Crystal, Case, Method, Remark, a_iso(⁹¹Zr) [MHz]
baddeleyite (ZrO2), "defect pair of fluorine incorporated on the oxygen sublattice and the fluorine interstitial, charge -1, spin 1/2, on the O site with 3 Zr at a mean 2.09 Å, about C1 symmetry, nucleus: Zr with 6 O at 2.03 to 2.30 Å and 1 F at 2.34 Å, 3.42 Å from the atom with the most spin", PBEsol on HSE06 geometries, "hardly checked against measurements for such a metal; much of the isotropic part may be the PAW potential's error; the isotropic part is numerically unsure by about 3 MHz; the orbital term is left out, and may be large; the isotropic part lacks core polarization", 7.91